At the r2SCAN level, an O atom (bonded to 2 Ga and 1 Zn; 3.53 Å from the defect) at an O vacancy (charge +2; the missing O was bonded to 3 Ga; nearest metals Ga at 1.8 Å, Ga at 1.9 Å, Ga at 2.6 Å, Ga at 3.2 Å and Ga at 3.3 Å) in amorphous Ga-Zn oxide (Ga:Zn = 5:1) (remark: such values missed their lab check; a learned potential made the glass; includes a lasting rearrangement of the glass) shows a ¹⁷O quadrupole coupling constant (C_Q) of 6.09 MHz and a ηQ of 0.22. At the LAK on r²SCAN geometries level, an O atom (bonded to 3 Ga; 3.05 Å from the defect) at an O vacancy (charge 0; the missing O was bonded to 1 In and 2 Ga; nearest metals Ga at 1.2 Å, In at 2.2 Å, Ga at 2.6 Å, Ga at 2.8 Å and Ga at 3.5 Å) in amorphous indium gallium oxide with an atomic In:Ga ratio of 1:2 (remark: such values missed their lab check; a learned potential made the glass) shows a ¹⁷O quadrupole coupling constant (C_Q) of 5.38 MHz. According to r2SCAN, an O atom (bonded to 1 In and 2 Ga at 1.84 to 2.24 Å) in amorphous In-Ga-Zn oxide (In:Ga:Zn = 3:2:1) (defect-free, quenched sample 6) (remark: such values missed their lab check; a learned potential made the glass) has a ¹⁷O quadrupole coupling constant (C_Q) of 5.04 MHz and a ηQ of 0.18. At the LAK on r²SCAN geometries level, an O atom (bonded to 3 Ga and 1 Zn; 2.68 Å from the defect) at an O vacancy (charge +2; the missing O was bonded to 1 In, 1 Ga and 1 Zn; nearest metals Zn at 2.2 Å, In at 2.4 Å, Ga at 2.7 Å, Ga at 3.2 Å and Ga at 3.8 Å) in amorphous In-Ga-Zn oxide (In:Ga:Zn = 1:4:1) (remark: such values missed their lab check; a learned potential made the glass) shows a ¹⁷O quadrupole coupling constant (C_Q) of 2.67 MHz. At the r2SCAN level, an O atom (bonded to 3 In and 1 Zn; 2.81 Å from the defect) (the lower in coupling of 2 such) at an O vacancy with one H 4.1 Å away (charge +1; as H on metal; the missing O was bonded to 4 In; the metals nearest to the vacant site are In at 2.2 Å, In at 2.3 Å, In at 2.5 Å, In at 2.7 Å and Zn at 2.9 Å) in amorphous In-Zn oxide (In:Zn = 5:1) (remark: such values missed their lab check; a learned potential made the glass; the sign means little, as η is near 1) shows a ¹⁷O quadrupole coupling constant (C_Q) of -2.34 MHz and a ηQ of 0.98. According to r2SCAN, an O atom (bonded to 2 Ga and 1 Zn; 3.11 Å from the defect) at an O vacancy (charge +2; the missing O was bonded to 2 Ga and 1 Zn; nearest metals Ga at 3.0 Å, Zn at 3.0 Å, Ga at 3.0 Å, Ga at 3.0 Å and Ga at 3.7 Å) in amorphous Ga-Zn oxide (Ga:Zn = 1:1) (remark: such values missed their lab check; a learned potential made the glass; includes a lasting rearrangement of the glass) has a ¹⁷O quadrupole coupling constant (C_Q) of 5.05 MHz and a ηQ of 0.18. At the HSE06 on r²SCAN geometries level, an O atom (bonded to 1 In and 2 Ga; 3.42 Å from the defect) at an O vacancy (charge +2; the missing O was bonded to 2 In and 2 Ga; nearest metals Ga at 2.3 Å, Ga at 2.3 Å, In at 2.4 Å, In at 2.4 Å and In at 3.6 Å) in amorphous indium gallium oxide with an atomic In:Ga ratio of 2:1 (remark: such values missed their lab check; a learned potential made the glass) shows a ¹⁷O quadrupole coupling constant (C_Q) of 6.23 MHz. According to r2SCAN, an O atom (bonded to 1 Ga and 3 Zn; 3.20 Å from the defect) at an O vacancy with one H 3.5 Å away (charge -1; as H on metal; the missing O was bonded to 3 In and 1 Zn; the metals nearest to the vacant site are Zn at 1.5 Å, Zn at 1.7 Å, Zn at 1.8 Å, Zn at 2.4 Å and Zn at 3.2 Å) in non-crystalline InGaZnO₄ (remark: such values missed their lab check; a learned potential made the glass; metals trap two of the electrons, and in HSE06 such forms are almost never as stable as charge +1; includes a lasting rearrangement of the glass) has a ¹⁷O quadrupole coupling constant (C_Q) of 1.59 MHz and a ηQ of 0.51. According to r2SCAN, an O atom (bonded to 4 Zn; 2.71 Å from the defect) at an O vacancy holding two H (charge +2; as one H on metal and a hydroxyl; the missing O was bonded to 3 In and 1 Zn; nearest metals In at 2.2 Å, In at 2.4 Å, Zn at 2.5 Å, In at 3.1 Å and In at 3.2 Å) in amorphous mixed oxide of indium, gallium and zinc in the atomic proportions 1:3:6 (remark: such values missed their lab check; a learned potential made the glass) has a ¹⁷O quadrupole coupling constant (C_Q) of 2.42 MHz and a ηQ of 0.58. According to r2SCAN, an O atom (bonded to 3 Ga; 2.60 Å from the defect) at interstitial H (charge -1; as H on metal; nearest metals Ga at 1.6 Å, Ga at 2.3 Å, Ga at 3.0 Å, Ga at 3.1 Å and Ga at 3.2 Å) in amorphous Ga2O3 (remark: such values missed their lab check; a learned potential made the glass; usually not the lowest form at this charge) has a ¹⁷O quadrupole coupling constant (C_Q) of 5.33 MHz and a ηQ of 0.68. At the LAK on r²SCAN geometries level, an O atom (bonded to 4 In; 3.06 Å from the defect) at an O vacancy holding two H (charge +2; as one H on metal and a hydroxyl; the missing O was bonded to 3 In and 1 Zn; nearest metals In at 2.1 Å, In at 2.1 Å, In at 2.6 Å, Zn at 2.9 Å and In at 3.2 Å) in amorphous indium zinc oxide with an atomic In:Zn ratio of 2:1 (remark: such values missed their lab check; a learned potential made the glass; the sign means little, as η is near 1) shows a ¹⁷O quadrupole coupling constant (C_Q) of 1.86 MHz. At the r2SCAN level, an O atom (bonded to 1 Ga and 2 Zn; 2.82 Å from the defect) (the lower in coupling of 2 such) at an O vacancy holding two H (charge 0; as two H on metals; the missing O was bonded to 2 Ga and 1 Zn; nearest metals Ga at 2.0 Å, Zn at 2.0 Å, Ga at 2.3 Å, Ga at 3.2 Å and Ga at 3.2 Å) in amorphous gallium zinc oxide with an atomic Ga:Zn ratio of 2:1 (remark: such values missed their lab check; a learned potential made the glass) shows a ¹⁷O quadrupole coupling constant (C_Q) of 5.30 MHz and a ηQ of 0.22. At the LAK on r²SCAN geometries level, an O atom (bonded to 4 In; 3.57 Å from the defect) at an O vacancy (charge 0; the missing O was bonded to 4 In; nearest metals In at 1.8 Å, In at 1.9 Å, In at 2.3 Å, In at 2.8 Å and Zn at 3.8 Å) in amorphous In-Ga-Zn oxide (In:Ga:Zn = 3:1:1) (remark: such values missed their lab check; a learned potential made the glass; the structure isn't a minimum in HSE06; includes a lasting rearrangement of the glass) shows a ¹⁷O quadrupole coupling constant (C_Q) of 1.95 MHz. According to r2SCAN, an O atom (neighbours Zn at 1.95 Å (which has 4 O), Zn at 1.99 Å (4 O), In at 2.11 Å (5 O), Zn at 2.21 Å (5 O); 3.24 Å from the defect) at an O vacancy holding one H (charge -1; as H on metal; the missing O was bonded to 1 In and 2 Zn; nearest metals Zn at 1.8 Å, In at 2.4 Å, Zn at 2.4 Å, In at 3.4 Å and Zn at 3.7 Å) in amorphous indium zinc oxide with an atomic In:Zn ratio of 1:1 (remark: such values missed their lab check; a learned potential made the glass; it may ionize in a larger cell; metals trap two of the electrons, and in HSE06 such forms are almost never as stable as charge +1; the sign means little, as η is near 1) has a ¹⁷O quadrupole coupling constant (C_Q) of -3.31 MHz and a ηQ of 0.95. According to LAK on r²SCAN geometries, an O atom (bonded to 2 In and 1 Ga; 3.41 Å from the defect) at an O vacancy (charge +2; the missing O was bonded to 1 In and 2 Ga; nearest metals Ga at 2.1 Å, In at 2.3 Å, Ga at 3.1 Å, Ga at 3.5 Å and In at 3.6 Å) in amorphous indium gallium oxide with an atomic In:Ga ratio of 1:5 (remark: such values missed their lab check; a learned potential made the glass) has a ¹⁷O quadrupole coupling constant (C_Q) of 5.82 MHz. According to r2SCAN, an O atom (bonded to 2 In and 1 Ga; 3.39 Å from the defect) at an O vacancy holding one H (charge +1; as H on metal; the missing O was bonded to 3 In and 1 Ga; nearest metals In at 2.0 Å, In at 2.1 Å, Ga at 2.4 Å, In at 2.6 Å and In at 3.8 Å) in amorphous In-Ga oxide (In:Ga = 1:1) (remark: such values missed their lab check; a learned potential made the glass) has a ¹⁷O quadrupole coupling constant (C_Q) of 2.99 MHz and a ηQ of 0.73. According to r2SCAN, an O atom (bonded to 2 In and 1 Ga at 1.88 to 2.13 Å) in amorphous indium gallium oxide with an atomic In:Ga ratio of 3:1 (melt-quench model no. 8, without defects) (remark: such values missed their lab check; a learned potential made the glass) has a ¹⁷O quadrupole coupling constant (C_Q) of 3.49 MHz and a ηQ of 0.73. According to r2SCAN, an O atom (bonded to 3 In and 1 Ga at 2.00 to 2.37 Å) in amorphous In-Ga-Zn oxide (In:Ga:Zn = 2:1:2) (defect-free, quenched sample 7) (remark: such values missed their lab check; a learned potential made the glass) has a ¹⁷O quadrupole coupling constant (C_Q) of 4.16 MHz and a ηQ of 0.19. According to r2SCAN, an O atom (bonded to 2 Ga and 1 Zn; 3.17 Å from the defect) at an O vacancy with one H 3.5 Å away (charge -1; as H on metal; the missing O was bonded to 1 In and 2 Ga; the metals nearest to the vacant site are In at 1.5 Å, Ga at 1.7 Å, In at 2.6 Å, Ga at 2.9 Å and Ga at 3.2 Å) in amorphous mixed oxide of indium, gallium and zinc in the atomic proportions 1:2:1 (remark: such values missed their lab check; a learned potential made the glass; metals trap two of the electrons, and in HSE06 such forms are almost never as stable as charge +1) has a ¹⁷O quadrupole coupling constant (C_Q) of 3.74 MHz and a ηQ of 0.68. At the HSE06 on r²SCAN geometries level, an O atom (bonded to 2 In and 1 Zn; 3.44 Å from the defect) at an O vacancy (charge 0; the missing O was bonded to 2 In and 1 Zn; nearest metals Zn at 1.2 Å, In at 1.9 Å, In at 2.1 Å, Zn at 3.2 Å and Zn at 3.4 Å) in amorphous indium zinc oxide with an atomic In:Zn ratio of 1:3 (remark: such values missed their lab check; a learned potential made the glass) shows a ¹⁷O quadrupole coupling constant (C_Q) of 4.83 MHz. According to HSE06 on r²SCAN geometries, an O atom (bonded to 1 Ga and 3 Zn; 2.94 Å from the defect) at an O vacancy holding two H (charge +2; as one H on metal and a hydroxyl; the missing O was bonded to 4 Zn; nearest metals Zn at 1.9 Å, Zn at 2.0 Å, Zn at 2.4 Å, Zn at 2.7 Å and Zn at 3.5 Å) in amorphous gallium zinc oxide with an atomic Ga:Zn ratio of 1:5 (remark: such values missed their lab check; a learned potential made the glass) has a ¹⁷O quadrupole coupling constant (C_Q) of -2.53 MHz. At the HSE06 on r²SCAN geometries level, an O atom (bonded to 3 In and 1 Zn; 2.83 Å from the defect) at an O vacancy (charge +2; the missing O was bonded to 2 In and 2 Zn; nearest metals Zn at 2.3 Å, In at 2.3 Å, In at 2.3 Å, Zn at 2.8 Å and Zn at 3.2 Å) in amorphous mixed oxide of indium, gallium and zinc in the atomic proportions 1:1:2 (remark: such values missed their lab check; a learned potential made the glass) shows a ¹⁷O quadrupole coupling constant (C_Q) of 1.98 MHz. At the r2SCAN level, an O atom (bonded to 3 In and 1 Ga at 1.86 to 2.28 Å) in amorphous mixed oxide of indium, gallium and zinc in the atomic proportions 10:1:1 (melt-quench model no. 7, without defects) (remark: such values missed their lab check; a learned potential made the glass) shows a ¹⁷O quadrupole coupling constant (C_Q) of -2.30 MHz and a ηQ of 0.74. At the LAK on r²SCAN geometries level, an O atom (neighbours Ga at 1.81 Å (which has 4 O), Ga at 1.87 Å (4 O), Zn at 1.92 Å (4 O); 2.65 Å from the defect) at an O vacancy (charge 0; the missing O was bonded to 1 In, 2 Ga and 1 Zn; nearest metals In at 1.6 Å, Ga at 1.7 Å, Ga at 2.3 Å, Zn at 2.8 Å and Ga at 3.4 Å) in amorphous mixed oxide of indium, gallium and zinc in the atomic proportions 2:3:1 (remark: such values missed their lab check; a learned potential made the glass) shows a ¹⁷O quadrupole coupling constant (C_Q) of 4.91 MHz and a ηQ of 0.77. At the HSE06 on r²SCAN geometries level, an O atom (bonded to 2 Ga and 1 Zn at 1.82 to 1.95 Å) in amorphous In-Ga-Zn oxide (In:Ga:Zn = 1:3:2) (defect-free, quenched sample 8) (remark: such values missed their lab check; a learned potential made the glass) shows a ¹⁷O quadrupole coupling constant (C_Q) of 4.75 MHz. At the LAK on r²SCAN geometries level, an O atom (of a hydroxyl; neighbours Zn at 2.01 Å (which has 4 O), In at 2.21 Å (6 O), In at 2.22 Å (6 O); H at 0.984 Å; 0.98 Å from the defect) at interstitial H (charge +1; as a hydroxyl; nearest metals Zn at 2.4 Å, Ga at 2.5 Å, In at 2.7 Å, In at 2.7 Å and In at 3.0 Å) in amorphous mixed oxide of indium, gallium and zinc in the atomic proportions 5:1:6 (remark: such values missed their lab check; a learned potential made the glass; includes a lasting rearrangement of the glass) shows a ¹⁷O quadrupole coupling constant (C_Q) of -5.51 MHz and a ηQ of 0.08.